At the r2SCAN level, CaRuO5 in #14 shows a density of 3.84 g/cm^3, an energy above the convex hull of competing phases of 69 meV per atom and a cohesive energy (E_coh) of 4.72 eV per atom.
At the r2SCAN level, NaNbF6 in #225 shows an atomic volume of 18.2 A^3/atom.
According to r2SCAN+DMFT at 600 K with a fixed double counting, CoZn in #129 has a share of the density of states projected onto magnetic ions at the poorer gap edge in dynamical mean-field theory (0 if there is no gap or a wide band sets it) of 0.00 %.
According to r2SCAN+U, BaTi2O4 in #71 has a density of 5.39 g/cm^3 and an energy above the convex hull of competing phases of 156 meV per atom.
At the r2SCAN+rVV10 level, IrV2O7 in #5 shows a density of 5.47 g/cm^3, an energy above the convex hull of competing phases of 233 meV per atom, a cohesive energy (E_coh) of 5.56 eV per atom and an electronic density of states at the Fermi level N(EF) of 0.19 per eV per atom.
At the diffusion Monte Carlo on cohesion (with LDA's fixed nodes) level, Cs4TeS in P4/mmm shows an E_coh (DMC) of 2.64 eV per atom.
According to r2SCAN+DMFT at 600 K with a fixed double counting, HfZrFe4 in F-43m (double counting: fixed, bands: r2scan, kelvin: 600) has a share of the density of states projected onto magnetic ions at the poorer gap edge in dynamical mean-field theory (0 if there is no gap or a wide band sets it) of 0.00 %.
At the HSEsol level, Fr2AgInBr6 in #225 shows a calculated energy band gap of 1.26 eV.
At the r2SCAN level, a Co2Be(1 1 1) slab in #140 shows a WF of 4.45 eV.
Experimentally, SrO (NaCl type, Fm-3m) has a band gap of 6.0 eV (approximate). At the HSE06 level, zinc-blende SrO shows a calculated energy band gap of 3.88 eV.
According to r2SCAN, SrMgOS in #63 has a density of 3.61 g/cm^3 and a cohesive energy (E_coh) of 4.77 eV per atom.
At the r2SCAN level, PtGaAlO5 in Cc shows an E_f of -1.90 eV per atom.